crystal; system; theory; remark; soft-mode frequency ωs in the a direction [cm⁻¹]; frequency of the soft mode polarized along b [cm⁻¹]; polar soft-mode frequency ωSM along c [cm⁻¹]; soft-mode fraction of the ionic dielectric tensor component ε_ion,aa; ratio of the soft-mode dielectric strength to the ionic permittivity along b; c-axis soft-mode contribution normalized to the c-axis ionic dielectric constant
perovskite CaTiO3 supercell of 8 formula units with 1 Ca replaced by La and another 1 by Na; lowest arrangement found, stress-free, space group Pm, pseudocubic axes a ≤ b ≤ c; PBEsol; "the same calculation in r2SCAN+rVV10 missed its lab check; the perovskite cell's tilts and polarity may come from its cation order; the cell is polar, so this may be a frozen ferroelectric's response"; 64; 99; 191; 0.77; 0.59; 0.11
SrZrO3 (perovskite, 8 f.u. cell, 1 Ta in place of Zr, 1 N in place of O); lowest arrangement found, stress-free, space group P1, pseudocubic axes a ≤ b ≤ c; PBEsol; "the same calculation in r2SCAN+rVV10 missed its lab check; the cell is polar, so this may be a frozen ferroelectric's response"; 200; 191; 214; 0.21; 0.14; 0.09
perovskite BaZrO3 supercell of 8 formula units with 1 Zr replaced by Ga and another 1 by Nb; lowest arrangement found, stress-free, space group C2/m, pseudocubic axes a ≤ b ≤ c; LDA; the same calculation in r2SCAN+rVV10 missed its lab check; 113; 113; 68; 0.21; 0.21; 0.30
BaTiO3 (perovskite, 8 f.u. cell, 1 Na in place of Ba, 1 Nb in place of Ti); one quasi-random cell, stress-free, space group R3m, pseudocubic axes a ≤ b ≤ c; LDA; "the same calculation in r2SCAN+rVV10 missed its lab check; the cell is polar, so this may be a frozen ferroelectric's response"; 87; 87; 87; 0.11; 0.11; 0.11
rock-salt (B1) MgO in which 2 Mg are replaced by Ti and 2 Mg are removed, per 16 formula units; lowest arrangement found, stress-free, space group C2/m, pseudocubic axes a ≤ b ≤ c; PBEsol; the same calculation in r2SCAN+rVV10 missed its lab check; 243; 200; 213; 0.46; 0.19; 0.12
rutile TiO2 with 2 Zn for Ti and 4 Sb for Ti in 12 formula units; lowest arrangement found, stress-free, space group Cmmm, the ideal rutile cell's axes a ≤ b; PBEsol; "the same calculation in r2SCAN+rVV10 missed its lab check; undoped rutile TiO2 comes out much too soft"; 211; 211; 143; 0.16; 0.16; 0.44
a (001) superlattice of perovskite BaTiO3 and BaSnO3; 1 and 1 cation planes in turn, stress-free, space group Amm2, pseudocubic axes a ≤ b; r2SCAN+rVV10; this method missed its lab check; 272; 272; 151; 0.30; 0.30; 0.19
perovskite BaZrO3 supercell of 8 formula units with 1 O replaced by N and another 1 by F; lowest arrangement found, stress-free, space group Pmm2, pseudocubic axes a ≤ b ≤ c; PBEsol; "the same calculation in r2SCAN+rVV10 missed its lab check; its symmetry isn't settled"; 106; 117; 99; 0.29; 0.39; 0.52
Nd-doped rutile TiO2 with 1 Nd replacing Ti and 1 interstitial H per 16 formula units; lowest arrangement found, stress-free, space group P1, the ideal rutile cell's axes a ≤ b; PBEsol; "the same calculation in r2SCAN+rVV10 missed its lab check; the rutile cell is partly reconstructed; the rutile cell can't hold a distortion that may lower it; the cell is polar, so this may be a frozen ferroelectric's response; undoped rutile TiO2 comes out much too soft"; 108; 46; 46; 0.11; 0.20; 0.15
rock-salt SrO with 8 Ba for Sr in 16 formula units; one quasi-random cell, stress-free, space group P1, pseudocubic axes a ≤ b ≤ c; LDA; "the same calculation in r2SCAN+rVV10 missed its lab check; the cell is polar, so this may be a frozen ferroelectric's response"; 63; 56; 56; 0.26; 0.15; 0.63
KTaO3 in its perovskite form; (111) film at +2% biaxial strain, space group Cm, pseudocubic axes a ≤ b ≤ c; r2SCAN+rVV10; "this method missed its lab check; functionals disagree on how polar it is; the cell is polar, so this may be a frozen ferroelectric's response; r2SCAN+rVV10 missed a lab check of how strain shifts anatase's soft mode; the soft mode is very sensitive to the pseudopotentials"; 74; 74; 128; 0.66; 0.66; 0.86
a (001) superlattice of perovskite SrTiO3 and SrHfO3; 3 and 1 cation planes in turn, stress-free, space group Pc, pseudocubic axes a ≤ b; PBEsol; "the same calculation in r2SCAN+rVV10 missed its lab check; functionals disagree on how polar it is; the cell is polar, so this may be a frozen ferroelectric's response; its symmetry isn't settled; omits the quantum motion that keeps real SrTiO3 non-polar"; 26; 26; 140; 0.32; 0.32; 0.10
a (111) superlattice of rock-salt MgO and ZnO; 1 and 1 cation planes in turn, stress-free, space group R-3m, pseudocubic axes a ≤ b ≤ c; PBEsol; the same calculation in r2SCAN+rVV10 missed its lab check; 163; 163; 163; 0.30; 0.30; 0.30
perovskite BaZrO3 supercell of 8 formula units with 1 Zr replaced by Zn and another 2 by Nb; lowest arrangement found, stress-free, space group P4/m, pseudocubic axes a ≤ b ≤ c; LDA; the same calculation in r2SCAN+rVV10 missed its lab check; 114; 74; 74; 0.36; 0.21; 0.21
(111) superlattice composed of the perovskites SrZrO3 and BaZrO3; 2 and 2 cation planes in turn, stress-free, space group P-1, pseudocubic axes a ≤ b ≤ c; LDA; the same calculation in r2SCAN+rVV10 missed its lab check; 122; 117; 117; 0.13; 0.21; 0.20
perovskite SrHfO3 supercell of 8 formula units with 1 Sr replaced by Bi and another 1 by Li; lowest arrangement found, stress-free, space group Pm, pseudocubic axes a ≤ b ≤ c; r2SCAN+rVV10; "this method missed its lab check; the cell is polar, so this may be a frozen ferroelectric's response"; 68; 237; 31; 0.15; 0.11; 0.66
perovskite BaTiO3 supercell of 8 formula units with 1 Ti replaced by Zn and another 2 by Ta; lowest arrangement found, stress-free, space group Cm, pseudocubic axes a ≤ b ≤ c; PBEsol; "the same calculation in r2SCAN+rVV10 missed its lab check; the cell is polar, so this may be a frozen ferroelectric's response"; 107; 85; 85; 0.22; 0.14; 0.14
perovskite BaZrO3 with 2 Na for Ba and 1 O vacancy in 8 formula units; lowest arrangement found, stress-free, space group Pmm2, pseudocubic axes a ≤ b ≤ c; LDA; "the same calculation in r2SCAN+rVV10 missed its lab check; the cell is polar, so this may be a frozen ferroelectric's response; its symmetry isn't settled"; 13; 31; 91; 0.17; 0.32; 0.22
perovskite BaTiO3 with 1 Mg for Ti and 1 O vacancy in 8 formula units; lowest arrangement found, stress-free, space group Cm, pseudocubic axes a ≤ b ≤ c; PBEsol; "the same calculation in r2SCAN+rVV10 missed its lab check; the cell is polar, so this may be a frozen ferroelectric's response"; 120; 120; 152; 0.14; 0.14; 0.14
perovskite BaZrO3 supercell of 8 formula units with 1 Zr replaced by Sc and another 1 by Ta; lowest arrangement found, stress-free, space group P4/mmm, pseudocubic axes a ≤ b ≤ c; r2SCAN+rVV10; "this method missed its lab check; its symmetry isn't settled"; 113; 113; 116; 0.39; 0.39; 0.45
rutile TiO2 codoped with 1 In_Ti and 1 Cl_O per 16 f.u.; lowest arrangement found, stress-free, space group Cm, the ideal rutile cell's axes a ≤ b; LDA; "the same calculation in r2SCAN+rVV10 missed its lab check; the rutile cell can't hold a distortion that may lower it; the cell is polar, so this may be a frozen ferroelectric's response; undoped rutile TiO2 comes out much too soft"; 145; 101; 49; 0.11; 0.14; 0.66
NaCl-type CaO with 4 Zn substituted for Ca per 16 formula units; one quasi-random cell, stress-free, space group Cm, pseudocubic axes a ≤ b ≤ c; LDA; "the same calculation in r2SCAN+rVV10 missed its lab check; functionals give different space groups; the cell is polar, so this may be a frozen ferroelectric's response"; 70; 70; 59; 0.32; 0.32; 0.16
Ruddlesden-Popper-type Ca5Hf4O13; stress-free, space group Cmc21, the ideal Ruddlesden-Popper cell's axes a ≤ b; PBEsol; the same calculation in r2SCAN+rVV10 missed its lab check; 176; 176; 83; 0.16; 0.16; 0.12
SrTiO3 (perovskite, 8 f.u. cell, 4 Bi in place of Sr, 4 Sc in place of Ti); one quasi-random cell, stress-free, space group Cc, pseudocubic axes a ≤ b ≤ c; r2SCAN+rVV10; "this method missed its lab check; the cell is polar, so this may be a frozen ferroelectric's response; omits the quantum motion that keeps real SrTiO3 non-polar"; 49; 55; 55; 0.29; 0.09; 0.09